DFT results

Within r2SCAN, ZrHfSeS₅ (Pm) is found to have a theoretical density of 4.78 g/cm^3, an energy relative to the most stable decomposition products of 18 meV atom⁻¹ and an atomisation energy per atom of 5.04 eV per atom.
Within r²SCAN, from the Fermi surface, GaCu₂Sc₃ (P3̄m1) is found to have a ⟨ω_p⟩ of 4.20 eV.
ZnFeTi₄ (P4/mmm) was studied in r2SCAN, where its magnetization M equals 0.0 μB per atom.
Within PBEsol+U+V, V3MoO6 (R3) (element: V) is found to have an average linear-response Hubbard U of 6.03 eV, an average metal–ligand intersite Hubbard V from linear response of 1.09 eV and a d-state share of the valence band edge calculated with PBEsol+U+V of 61 %.
MnTa(111) surface (Pm3̄m) (spin polarisation off) was studied in r2SCAN, where its surface energy σ equals 3.7 J/m2.
Pt₃RhSb₈ (P2/m) was studied in r²SCAN+rVV10, where its formation energy from the elements equals -0.5 eV per atom.
Tm₂CO (C2/c) was studied in r²SCAN, with independent particles, where its thin-film extinction coefficient (k) at λ = 365 nm equals 1.06 and its index of refraction of the film at 365 nm equals 2.31.
InRu₄Zr₃ (R3̄m) was studied in anisotropic Eliashberg theory in r²SCAN, where its anisotropic Eliashberg T_c (r2SCAN, with any spin-orbit correction) equals 0.0 K.
Within perturbation theory (r²SCAN), 4H-zinc sulphide (P6₃mc) is found to have an optical dielectric constant (AMSET input) of 5.4.
Within r2SCAN, Gd₂CI (P6₃/mmc) is found to have a largest site-resolved magnetic moment of 7.06 μB, a magnetic polarization J of 1.83 T, a magnitude of the spin polarisation of the Fermi-level density of states of 31 % and an energy of the lowest non-ferromagnetic order relative to the ferromagnetic state of 13 meV per magnetic atom.
Within r2SCAN, Rh3In (P63/mmc) is found to have a magnetization M of 0.0 μB per atom.
wurtz-stannite MgCu₂SiS₄(110) surface was studied in r²SCAN+rVV10, where its surface energy σ equals 0.5 J/m2.